Calculated properties

Task: estimate the PET-OMAD-S (machine-learned potential) result for CdPtSi (space group #62).
Answer: ΔE_f -0.43 eV per atom

Task: estimate the r²SCAN+D4 result for Sr5N2Se2 (space group #12).
Answer: ΔE_f -1.39 eV per atom

Q: What does rev-vdW-DF2 give for Y6Rh5Ga (space group Immm) (remark: doubtful: it includes the strain energy of another functional's geometry)?
A: The ΔE_f is -0.80 eV per atom.

Task: estimate the r²SCAN result for Ca2WSeO8 (space group P2/c).
Answer: ΔE_f -2.35 eV per atom

Q: What does r²SCAN give for In2AlGa3P6 (space group #8)?
A: The ΔE_f is -0.32 eV per atom.

Task: estimate the LDA result for a two-dimensional crystal of InSbS3 (space group #12) (1-layer) (remark: doubtful: it includes the strain energy of another functional's geometry).
Answer: ΔE_f -0.41 eV per atom

Task: estimate the LAK result for Hf5Zr3N8 (space group #10) (remark: doubtful: it includes the strain energy of another functional's geometry).
Answer: ΔE_f -1.82 eV per atom

Task: estimate the HSE06 result for BaCu2Si (space group P63/mmc) (remark: doubtful: it includes the strain energy of another functional's geometry).
Answer: ΔE_f -0.27 eV per atom

Task: estimate the LDA result for WAlO4 (space group #14) (remark: doubtful: it includes the strain energy of another functional's geometry).
Answer: ΔE_f -2.82 eV per atom

Task: estimate the TM result for CsSmS2 (space group #194).
Answer: ΔE_f -1.81 eV per atom

Q: What does PBEsol give for La8Sb4AsS3 (space group #12)?
A: The ΔE_f is -1.62 eV per atom.

Q: What does r²SCAN+rVV10 give for Ca2MgPd2 (space group #71) (remark: doubtful: it includes the strain energy of another functional's geometry)?
A: The ΔE_f is -0.64 eV per atom.

Task: estimate the PBEsol result for Cs8AgAuBr6 (space group Immm).
Answer: ΔE_f -1.41 eV per atom

Task: estimate the LAK result for Ge2Si3 (space group #15) (remark: doubtful: it includes the strain energy of another functional's geometry).
Answer: ΔE_f 0.03 eV per atom

Task: estimate the MACE-MPA-0 (machine-learned potential) result for Ti3VFe4 (space group #123).
Answer: ΔE_f -0.33 eV per atom

Task: estimate the PET-OMat-S (machine-learned potential) result for LaYPt4Ni6 (space group #71).
Answer: ΔE_f -0.52 eV per atom

Task: estimate the SOGGA11 result for Y4BiTe3 (space group #65).
Answer: ΔE_f -1.60 eV per atom

Q: What does PBEsol give for Sc8TaSbS4 (space group Amm2)?
A: The ΔE_f is -1.22 eV per atom.

Q: What does r²SCAN+D3(BJ) give for TiMo2S3Se3 (space group #8)?
A: The ΔE_f is -1.00 eV per atom.

Task: estimate the LDA result for Sc3SiSe (space group P21/m) (remark: doubtful: it includes the strain energy of another functional's geometry).
Answer: ΔE_f -1.03 eV per atom

Task: estimate the HSE06 result for FeRuZn6 (space group #63) (remark: not the ground state; doubtful: it includes the strain energy of another functional's geometry).
Answer: ΔE_f -0.08 eV per atom

Task: estimate the PBEsol result for CuInSeS (space group #1).
Answer: ΔE_f -0.43 eV per atom

Task: estimate the PET-OMat-S (machine-learned potential) result for IrGeP (space group #31).
Answer: ΔE_f -0.50 eV per atom

Q: What does r²SCAN give for a two-dimensional crystal of HfZrTi2S8 (space group #12) (1-layer) (remark: doubtful: it includes the strain energy of another functional's geometry)?
A: The ΔE_f is -1.62 eV per atom.

Q: What does r²SCAN+rVV10 give for Sr2HgP2 (space group Cmc21)?
A: The ΔE_f is -1.02 eV per atom.

Task: estimate the HSE06 result for CuAgSiSSe2 (space group #4).
Answer: ΔE_f -0.42 eV per atom

Task: estimate the PET-OMat-S (machine-learned potential) result for Cd2Hg2S2SeTe (space group #38).
Answer: ΔE_f -0.35 eV per atom

Task: estimate the r²SCAN result for Cs2Sr2STe2 (space group #12).
Answer: ΔE_f -1.66 eV per atom

Q: What does SevenNet-l3i5 (machine-learned potential) give for LaIrSbO (space group #129)?
A: The ΔE_f is -1.71 eV per atom.

Q: What does r²SCAN give for CdHg5Te6 (space group #157)?
A: The ΔE_f is -0.25 eV per atom.

Q: What does PBEsol give for TiAl3Cu (space group #8)?
A: The ΔE_f is -0.18 eV per atom.

Q: What does r²SCAN+D3(BJ) give for Ta2Nb2SeS11 (space group #6)?
A: The ΔE_f is -1.01 eV per atom.